DFT results

formula	space group	system	method	remark	result
trigonal SrVZnF$_{6}$	No. 149	neutral v$_{F}$, 27-atom cell, from the pure elements	GGA-PBEsol	-	formation energy E$_{f}$ 4.46 eV
rhombohedral BaMg$_{2}$Ag$_{2}$Ga$_{2}$(10$\bar{1}$1)	No. 166	3.9 Å film	r2SCAN+SOC	doubtful: it includes the strain energy of another functional's geometry	surface formation energy 0.87 J/m^2
tetragonal ordered LaRuSn$_{0.25}$Ge$_{0.25}$Si$_{0.5}$	No. 107	-	HSE06 hybrid DFT	-	calculated energy gap 0.00 eV
orthorhombic Ru$_{2}$CoAl$_{3}$	No. 69	Ga$_{Al}$ (next to 2 Co and 6 Ru), 1 in 12	PET-MAD-S 1.6 (machine-learned potential)	-	substitution energy 0.75 eV
CoCu4	-	(0001) film, about 10 Å thick ({111} on the underlying cubic axes)	rVV10+SOC	-	near-Fermi-level density of states (DOS, window half-width ≈ 0.2 eV) 0.533 states/eV per atom; largest atomic spin magnetic moment 1.455 μB; maximum absolute m$_{orb}$ over all atomic sites 0.054 μB
rhombohedral Pt$_{3}$Cu$_{4}$	No. 146	-	r2SCAN+SOC	doubtful: it includes the strain energy of another functional's geometry	heat of formation -0.11 eV per atom
monoclinic SrV$_{3}$O$_{8}$	No. 12	-	GGA-PBEsol	-	near-Fermi-level density of states (DOS, window half-width ≈ 0.4 eV) 0.312 states/eV per atom; spin polarization ratio near the Fermi energy 80.61 %; shear modulus (VRH average) 34.10 GPa; VRH Young's modulus 86.61 GPa; largest atomic spin magnetic moment 0.699 μB; VRH Poisson's ratio 0.270
orthorhombic La$_{2}$Cu$_{3}$MnGe$_{4}$	No. 21	Sb$_{Ge}$ (site 1 of 3), 1 in 12	HISS	-	near-Fermi-level density of states (DOS, window half-width ≈ 0.4 eV) 0.195 states/eV per atom; spin polarization ratio near the Fermi energy 25.80 %; net spin magnetic moment per cell 12.7 μB; largest atomic spin magnetic moment 4.329 μB
Ruddlesden–Popper Sr$_{3}$Ti$_{2}$O$_{7}$	-	Si$_{Ti}$, 1 in 8	r2SCAN+D3(BJ)-ATM	-	substitution energy 1.90 eV
trigonal Nb$_{4}$W$_{3}$Mo$_{2}$(10$\bar{1}$0)	No. 164	15.6 Å film	SevenNet-l3i5 (machine-learned potential)	-	surface formation energy 3.06 J/m^2
hexagonal ordered Ba$_{0.75}$Ca$_{0.25}$(11$\bar{2}$0)	No. 187	6.3 Å film	WC	doubtful: it includes the strain energy of another functional's geometry	surface formation energy 0.41 J/m^2
CoNiCu6	R3m	(11-20) surface, 6.2 Å film	GGA-PBEsol	-	WF 4.54 eV